Formula; Case; Functional; Result
fourth transition state in the aqueous cleavage of the Si-N bond of Si(OH)3-NHCH3 (a cluster model of SiCN) by OH⁻; "3 further explicit waters, etchant at 1 mol/L, associative path; at this point: Si-N breaks"; ωB97M-V/SMD//B3LYP-D4; "WBI of the Si–N bond to the leaving group 0.11; charge of the central Si in Knizia's intrinsic atomic orbital scheme 1.86 e; IAO charge on the leaving N -0.66 e"
Si-N scission intermediate (SiBN model cluster: Si(NH2)3-NHBH2, etching species: OH⁻, solvent: water); "3 further explicit waters, etchant at 1 mol/L, associative path; at this point: adduct"; ωB97M-V/SMD//B3LYP-D4; "WBI of the Si–N bond to the leaving group 0.52; charge of the central Si in Knizia's intrinsic atomic orbital scheme 1.70 e; IAO charge on the leaving N -0.90 e; bond order (Wiberg) of the new Si–O linkage 0.50"